crystal  symmetry  system  theory  remark  result  measured
tetragonal CrNaN2  I-42d, no. 122  +0.8% (001) biaxial strain  DFT (PBE)  -  lattice constant a 5.160 Å; lattice constant c 8.181 Å; density 3.141 g/cm³; mean distance to the nearest neighbour 1.963 Å; shortest distance from Cr to its first shell of neighbours 1.778 Å; longest distance from Cr to its first shell of neighbours 1.778 Å  -
tetragonal AlCuCoW  P4mm, no. 99  +2% strain along [100], no Poisson relaxation  EAM (force field)  -  energy relative to the unstrained cell 3.038 meV/atom; uniaxial stress, positive in tension 3.444 GPa  -
ScTaIn2As2  F222  +2.25% biaxial strain in the (001) plane, other dimensions held  DFT (PBE)  -  density of states within about 0.2 eV of the Fermi level 0.505 states/eV per atom  -
Ba2PbSn3O9  P4/mmm  -  DFT (PBEsol)  -  mean electron effective mass 0.19 electron masses  -
monoclinic Ti3NbSi2Ge2  Pm, no. 6  +1.5% (001) biaxial strain  PET-MAD-S 1.6 (machine-learned potential)  -  energy relative to the unstrained cell 4.914 meV/atom; mean in-plane stress, positive in tension 3.091 GPa  -
orthorhombic Mn2InCsF10  Pmma, no. 51  -  PBE+U  -  lattice constant a 7.808 Å; lattice constant b 7.501 Å; lattice constant c 6.994 Å  -
trigonal In2SSe2  P-3m1, no. 164  -  mBJ  -  hole mass (harmonic mean over directions) 0.454 m_e  -
indium monosulfide (InS)  -  two-dimensional crystal  HSE06@PBE  -  calculated smallest direct gap 2.861 eV  -
tetragonal VZrC2  P4/mmm, no. 123  -  DFT (PBEsol)  -  bulk modulus 259 GPa  -
rhombohedral chromium(III) sulfide  -  -  DFT (PBEsol)  not the ground state; doubtful: it includes the strain energy of another functional's geometry  formation energy -0.68 eV per atom  Cr2S3 (phase not stated): formation enthalpy = -432.3 kJ/mol (298.15 K)
monoclinic IrNbSi2  P2_1/m, no. 11  external pressure of 6 GPa  DFT (PBEsol)  -  volume 13.8 Å³ per atom  -
cubic Ga3AlP4  P-43m, no. 215  -  WC  -  mean electron effective mass 0.31 electron masses  -
trigonal ZnMgO2  P3m1, no. 156  -  DFT (PBEsol)  -  volume 11.9 Å³ per atom  -
Mo3AgS3  P63/m  -  GFN1-xTB (tight binding)  without LO-TO splitting  highest zone-center phonon frequency 242 cm⁻¹  -
hexagonal ZrW3S4Se4  P-6m2, no. 187  -2.4% (0001) biaxial strain  optB88-vdW  -  volume 20.1 Å³ per atom  -
monoclinic PdPt2TiSi4  Pm, no. 6  -4.5% (001) biaxial strain  r2SCAN meta-GGA  -  lattice constant a 5.304 Å; lattice constant b 3.364 Å; lattice constant c 6.513 Å; density 9.384 g/cm³; mean distance to the nearest neighbour 2.441 Å; shortest distance from Si to its first shell of neighbours 2.410 Å  -